First-principles data

Calculations on orthorhombic Al₃Ir₂NiZrSc₂ (Amm2) with r2SCAN meta-GGA yield a mean interband ε2 from 800 to 2500 nm of 36.
Calculations on orthorhombic NbScSb (Pnma) with r2SCAN meta-GGA yield a mean interband ε2 from 800 to 2500 nm of 28.
With r2SCAN meta-GGA, we obtain for hexagonal NbInS₂ (P-6m2) a mean interband ε2 from 800 to 2500 nm of 18.
Calculations on orthorhombic Ni₂Ca₃As₃ (Cmcm) with r2SCAN meta-GGA yield a mean interband ε2 from 800 to 2500 nm of 13.
Calculations on orthorhombic Au₅AgPd₆ (Cmmm) with r2SCAN meta-GGA yield a mean interband ε2 from 800 to 2500 nm of 25.
Calculations on tetragonal AlY₂LiO (P4/mmm) with r2SCAN meta-GGA yield a mean interband ε2 from 800 to 2500 nm of 21.
With r2SCAN meta-GGA, we obtain for Ba2PdAl7 (P-4m2) a mean interband ε2 from 800 to 2500 nm of 29.
Calculations on tetragonal AlZn₃Y (I4mm) with r2SCAN meta-GGA yield a mean interband ε2 from 800 to 2500 nm of 23.